Formula & Symmetry & System & Method & Result & experimental value \\
\hline
AsAuS & P2_1 & spin-unpolarized & HSE06+D3 & calculated minimum vertical gap between the valence and conduction bands 1.18 eV; density 7.91 g cm⁻³ & - \\
BeHgTe2 & I-42d & - & HSE & calculated minimum vertical gap between the valence and conduction bands 1.83 eV & - \\
orthorhombic perovskite CaO3Zr & - & - & r2SCANh & calculated minimum vertical gap between the valence and conduction bands 5.47 eV; density 4.64 g cm⁻³; ΔE vs. competing phases -21 meV per atom & density 4.621 g/cm³ (perovskite type, X-ray cell volume) \\
S3ScY & Pnma & - & HSE & calculated minimum vertical gap between the valence and conduction bands 2.95 eV & - \\